DFT results

At the r2SCAN meta-GGA level, HfWO4 in I-4m2 shows a N(E) within ~0.2 eV of EF of 0.440 states/eV per atom. According to optB86b-vdW, Ca2VO4 in I4/mmm, No. 139 has a N(E) within ~0.2 eV of EF of 0.319 states/eV per atom, a spin polarization near the Fermi level of 81.32 % and a max. atomic spin moment ms of 0.687 Bohr magnetons. According to HSEsol, TaNb2MoC4 in Cm, No. 8 (shear strain of +5.4% between the [100] and [010] directions) has a N(E) within ~0.2 eV of EF of 0.196 states/eV per atom, an energy difference ΔE with respect to the unstrained lattice of 28.35 meV/atom and a shear stress τ of 15.63 GPa. At the DFT (PBEsol) level, CoNiFeCu in Pmm2 (+1.5% biaxial strain in the (001) plane) shows a N(E) within ~0.2 eV of EF of 0.799 states/eV per atom, a spin polarization near the Fermi level of -56.48 %, a max. atomic spin moment ms of 2.556 Bohr magnetons, an energy difference ΔE with respect to the unstrained lattice of 5.466 meV/atom and a ⟨σ∥⟩ (tension positive) of 5.447 GPa.